{"formula": "formation of [VO₂(C₂H₄NO₂)(OH)]⁻ and H₂O from [VO₂(OH)₂]⁻ and C₂H₅NO₂ in aqueous media", "case": "ligand, in any protonation state: glycinate", "xc": "DLPNO-CCSD(T)/CBS//B3LYP-D4 plus ωB97M-V/SMD solvation with no outer waters", "remark": "not checked against measurements, and ωB97M-V/SMD's mean absolute error on binding constants is 8.1 log units; a large T1 diagnostic", "log K at 25 °C": 2.2}
{"formula": "the aqueous equilibrium [WO2(OH)2(H2O)2] + H3PO4 ⇌ [WO2(H2PO4)(OH)(H2O)2] + H2O", "case": "ligand, in any protonation state: phosphate", "xc": "LC-ωPBE-D3(BJ)/SMD//B3LYP-D4 with no outer waters", "remark": "not checked against measurements, and ωB97M-V/SMD's mean absolute error on binding constants is 8.1 log units", "log K at 25 °C": 3.4}
{"formula": "the aqueous equilibrium [SiO(OH)3]⁻ + C3H6O3 ⇌ [Si(C3H4O3)(OH)3]⁻ + H2O", "case": "ligand, in any protonation state: L-lactate", "xc": "LC-ωPBE-D3(BJ)/SMD//B3LYP-D4 with no outer waters", "remark": "not checked against measurements, and ωB97M-V/SMD's mean absolute error on binding constants is 8.1 log units", "log K at 25 °C": 10.6}
{"formula": "formation of [BF₃(OH)]⁻ and H₂O from [BF₂(OH)₂]⁻ and HF in aqueous media", "xc": "LC-ωPBE-D3(BJ)/SMD//B3LYP-D4 with no outer waters", "remark": "not checked against measurements, and ωB97M-V/SMD's mean absolute error on binding constants is 8.1 log units", "log K at 25 °C": 8.6}
{"formula": "aqueous-phase ligand substitution step [SnF(OH)₅]²⁻ + HF ⇄ [SnF₂(OH)₄]²⁻ + H₂O", "xc": "ωB97M-V/SMD//B3LYP-D4 with 12 explicit outer waters", "remark": "not checked against measurements, and ωB97M-V/SMD's mean absolute error on binding constants is 1.8 log units", "log K at 25 °C": 6.8, "ΔG° of reaction at 25 °C [kJ mol⁻¹]": -38.6}
{"formula": "the aqueous equilibrium [Zr(OH)2(H2O)6]²⁺ + C3H4O4 ⇌ [Zr(C3H3O4)(OH)(H2O)5]²⁺ + 2 H2O", "case": "ligand, in any protonation state: malonate", "xc": "LC-ωPBE-D3(BJ)/SMD//B3LYP-D4 with no outer waters", "remark": "not checked against measurements, and ωB97M-V/SMD's mean absolute error on binding constants is 8.1 log units", "log K at 25 °C": 5.4}
{"formula": "aqueous equilibrium [Ta(O2)(OH)4(H2O)]⁻ + H2O2 ⇌ [Ta(O2)2(OH)2(H2O)]⁻ + 2 H2O", "case": "ligand, in any protonation state: peroxide", "xc": "r2SCAN-D4/SMD//B3LYP-D4 with no outer waters", "remark": "not checked against measurements, and ωB97M-V/SMD's mean absolute error on binding constants is 8.1 log units", "log K at 25 °C": 7.1}
{"formula": "the aqueous equilibrium [PtCl(OH)3(H2O)2] + Cl⁻ + H⁺ ⇌ [PtCl2(OH)2(H2O)2] + H2O", "xc": "ωB97M-V/SMD//B3LYP-D4 with no outer waters and a literature proton hydration energy", "remark": "not checked against measurements, and ωB97M-V/SMD's mean absolute error on binding constants is 8.1 log units", "log K at 25 °C": 11.0, "ΔG° of reaction at 25 °C [kJ mol⁻¹]": -62.9}
{"formula": "ligand-exchange equilibrium [Zr(OH)₂(H₂O)₆]²⁺ + C₂H₈O₇P₂ ⇌ [Zr(C₂H₆O₇P₂)(H₂O)₆]²⁺ + 2 H₂O in water", "case": "ligand, in any protonation state: 1-hydroxyethane-1,1-diphosphonate", "xc": "r2SCAN-D4/SMD//B3LYP-D4 with 12 explicit outer waters", "remark": "not checked against measurements, and ωB97M-V/SMD's mean absolute error on binding constants is 1.8 log units", "log K at 25 °C": 4.9}
{"formula": "conversion of [TiF(OH)₃(H₂O)₂] to [TiF₂(OH)₂(H₂O)₂] in water with uptake of HF and release of H₂O", "xc": "r2SCAN-D4/SMD//B3LYP-D4 with no outer waters", "remark": "not checked against measurements, and ωB97M-V/SMD's mean absolute error on binding constants is 8.1 log units", "log K at 25 °C": 10.9}
{"formula": "addition of H⁺ and Br⁻ to neutral [Ti(OH)₄(H₂O)₂] in water to form [TiBr(OH)₃(H₂O)₂] with elimination of H₂O", "xc": "DLPNO-CCSD(T)/CBS//B3LYP-D4 plus ωB97M-V/SMD solvation with no outer waters and a literature proton hydration energy", "remark": "not checked against measurements, and ωB97M-V/SMD's mean absolute error on binding constants is 8.1 log units", "log K at 25 °C": 9.0}
{"formula": "aqueous-phase ligand substitution step [HfF₄(OH)₂]²⁻ + HF ⇄ [HfF₅(OH)]²⁻ + H₂O", "xc": "PBE0-D3(BJ)/SMD//B3LYP-D4 with 12 explicit outer waters", "remark": "not checked against measurements, and ωB97M-V/SMD's mean absolute error on binding constants is 1.8 log units", "log K at 25 °C": 6.6}
{"formula": "the aqueous equilibrium [ReO2F2(OH)(H2O)] + HF ⇌ [ReO2F3(H2O)] + H2O", "xc": "PBE0-D3(BJ)/SMD//B3LYP-D4 with no outer waters", "remark": "not checked against measurements, and ωB97M-V/SMD's mean absolute error on binding constants is 8.1 log units", "log K at 25 °C": 0.0}
{"formula": "aqueous equilibrium [TeCl3(OH)(H2O)] + Cl⁻ + H⁺ ⇌ [TeCl4(H2O)2]", "xc": "ωB97M-V/SMD//B3LYP-D4 with no outer waters and a literature proton hydration energy", "remark": "not checked against measurements, and ωB97M-V/SMD's mean absolute error on binding constants is 8.1 log units", "log K at 25 °C": -3.6, "ΔG° of reaction at 25 °C [kJ mol⁻¹]": 20.3}
{"formula": "aqueous-phase ligand substitution step [MoO₄]²⁻ + C₂H₂O₄ ⇄ [MoO₃(C₂O₄)]²⁻ + H₂O", "case": "ligand, in any protonation state: oxalate", "xc": "ωB97M-V/C-PCM//B3LYP-D4 with no outer waters", "remark": "not checked against measurements, and ωB97M-V/SMD's mean absolute error on binding constants is 8.1 log units", "log K at 25 °C": 16.7}
{"formula": "aqueous-phase ligand substitution step [SiO₂(OH)₂]²⁻ + C₄H₆O₅ ⇄ [Si(C₄H₃O₅)(OH)₃]²⁻ + H₂O", "case": "ligand, in any protonation state: L-malate", "xc": "ωB97M-V/C-PCM//B3LYP-D4 with no outer waters", "remark": "not checked against measurements, and ωB97M-V/SMD's mean absolute error on binding constants is 8.1 log units", "log K at 25 °C": 30.4}
{"formula": "formation of [Si(C₇H₄O₃)(OH)₃]⁻ and H₂O from [SiO(OH)₃]⁻ and C₇H₆O₃ in aqueous media", "case": "ligand, in any protonation state: salicylate", "xc": "ωB97M-V/SMD//B3LYP-D4 with 12 explicit outer waters plus a DLPNO-CCSD(T) correction found without them", "remark": "not checked against measurements, and ωB97M-V/SMD's mean absolute error on binding constants is 1.8 log units", "log K at 25 °C": 2.4}
{"formula": "[ReO₃(OH)(H₂O)](aq) + HF ⇌ [ReO₃F(H₂O)₂](aq)", "xc": "PBE0-D3(BJ)/SMD//B3LYP-D4 with 12 explicit outer waters", "remark": "not checked against measurements, and ωB97M-V/SMD's mean absolute error on binding constants is 1.8 log units; a species may have a lower form", "log K at 25 °C": 1.7}
{"formula": "complex formation in water (C₂H₄O₂ + [MoO₄]²⁻ → [MoO₃(C₂H₃O₂)(OH)]²⁻)", "case": "ligand, in any protonation state: acetate", "xc": "ωB97M-V/C-PCM//B3LYP-D4 with no outer waters", "remark": "not checked against measurements, and ωB97M-V/SMD's mean absolute error on binding constants is 8.1 log units", "log K at 25 °C": -0.5}
{"formula": "conversion of [MoO₂(OH)₂(H₂O)] to [MoO₂(C₄H₄O₅)(H₂O)₂] in water with uptake of C₄H₆O₅ and release of H₂O", "case": "ligand, in any protonation state: L-malate", "xc": "ωB97M-V/C-PCM//B3LYP-D4 with no outer waters", "remark": "not checked against measurements, and ωB97M-V/SMD's mean absolute error on binding constants is 8.1 log units", "log K at 25 °C": 1.3}
{"formula": "addition of H⁺ and Cl⁻ to neutral [MoCl(OH)₃(H₂O)₂] in water to form [MoOCl₂(H₂O)₃] with elimination of H₂O", "xc": "r2SCAN-D4/SMD//B3LYP-D4 with 12 explicit outer waters", "remark": "not checked against measurements, and ωB97M-V/SMD's mean absolute error on binding constants is 1.8 log units", "log K at 25 °C": -3.1}
{"formula": "aqueous-phase ligand substitution step [Ge(OH)₆]²⁻ + H₂O₂ ⇄ [Ge(HO₂)(OH)₅]²⁻ + H₂O", "case": "ligand, in any protonation state: peroxide", "xc": "r2SCAN-D4/SMD//B3LYP-D4 with 12 explicit outer waters", "remark": "not checked against measurements, and ωB97M-V/SMD's mean absolute error on binding constants is 1.8 log units", "log K at 25 °C": 3.2}
{"formula": "complex formation in water (C₆H₅NO₂ + [MoO₄]²⁻ → [MoO₃(C₆H₄NO₂)(OH)]²⁻)", "case": "ligand, in any protonation state: picolinate", "xc": "PBE0-D3(BJ)/SMD//B3LYP-D4 with no outer waters", "remark": "not checked against measurements, and ωB97M-V/SMD's mean absolute error on binding constants is 8.1 log units", "log K at 25 °C": -3.6}
{"formula": "conversion of [VO(OH)₃] to [VO(C₆H₅O₂)(OH)₂] in water with uptake of C₆H₆O₂ and release of H₂O", "case": "ligand, in any protonation state: catecholate", "xc": "LC-ωPBE-D3(BJ)/SMD//B3LYP-D4 with no outer waters", "remark": "not checked against measurements, and ωB97M-V/SMD's mean absolute error on binding constants is 8.1 log units", "log K at 25 °C": -1.7}
{"formula": "aqueous-phase ligand substitution step [PtCl₅(OH)]²⁻ + H⁺ + Cl⁻ ⇄ [PtCl₆]²⁻ + H₂O", "xc": "r2SCAN-D4/SMD//B3LYP-D4 with no outer waters and a literature proton hydration energy", "remark": "not checked against measurements, and ωB97M-V/SMD's mean absolute error on binding constants is 8.1 log units", "log K at 25 °C": 12.6}
{"formula": "conversion of [Ru(OH)₄(H₂O)₂] to [Ru(NH₃)(OH)₄(H₂O)] in water with uptake of NH₃ and release of H₂O", "xc": "ωB97M-V/SMD//B3LYP-D4 with 12 explicit outer waters", "remark": "not checked against measurements, and ωB97M-V/SMD's mean absolute error on binding constants is 1.8 log units", "log K at 25 °C": 6.7, "ΔG° of reaction at 25 °C [kJ mol⁻¹]": -38.1}
{"formula": "addition of H⁺ and Cl⁻ to neutral [Ge(OH)₄] in water to form [GeCl(OH)₃] with elimination of H₂O", "xc": "PBE0-D3(BJ)/SMD//B3LYP-D4 with 12 explicit outer waters", "remark": "not checked against measurements, and ωB97M-V/SMD's mean absolute error on binding constants is 1.8 log units", "log K at 25 °C": -3.2}
{"formula": "the aqueous equilibrium [TaO(OH)3(H2O)2] + C3H7NO2 ⇌ [Ta(C3H7NO2)(OH)5] + H2O", "case": "ligand, in any protonation state: β-alaninate", "xc": "PBE0-D3(BJ)/SMD//B3LYP-D4 with no outer waters", "remark": "not checked against measurements, and ωB97M-V/SMD's mean absolute error on binding constants is 8.1 log units", "log K at 25 °C": 4.2}
{"formula": "conversion of [As(OH)₃] to [As(H₂PO₄)(OH)₂] in water with uptake of H₃PO₄ and release of H₂O", "case": "ligand, in any protonation state: phosphate", "xc": "r2SCAN-D4/SMD//B3LYP-D4 with no outer waters", "remark": "not checked against measurements, and ωB97M-V/SMD's mean absolute error on binding constants is 8.1 log units", "log K at 25 °C": -0.2}
{"formula": "aqueous equilibrium [MoO3(OH)]⁻ + H3PO4 + H2O ⇌ [MoO2(HPO4)(OH)(H2O)2]⁻", "case": "ligand, in any protonation state: phosphate", "xc": "ωB97M-V/SMD//B3LYP-D4 with 12 explicit outer waters", "remark": "not checked against measurements, and ωB97M-V/SMD's mean absolute error on binding constants is 1.8 log units", "log K at 25 °C": 1.5, "ΔG° of reaction at 25 °C [kJ mol⁻¹]": -8.8}
{"formula": "formation of [TaO(H₃SiO₄)(OH)₃(H₂O)]⁻ and H₂O from [TaO(OH)₄(H₂O)]⁻ and H₄SiO₄ in aqueous media", "case": "ligand, in any protonation state: silicate", "xc": "r2SCAN-D4/SMD//B3LYP-D4 with 12 explicit outer waters", "remark": "not checked against measurements, and ωB97M-V/SMD's mean absolute error on binding constants is 1.8 log units", "log K at 25 °C": 3.2}
{"formula": "aqueous-phase ligand substitution step [Ge(OH)₆]²⁻ + HF ⇄ [GeF(OH)₅]²⁻ + H₂O", "xc": "ωB97M-V/SMD//B3LYP-D4 with no outer waters", "remark": "not checked against measurements, and ωB97M-V/SMD's mean absolute error on binding constants is 8.1 log units", "log K at 25 °C": 11.5, "ΔG° of reaction at 25 °C [kJ mol⁻¹]": -65.7}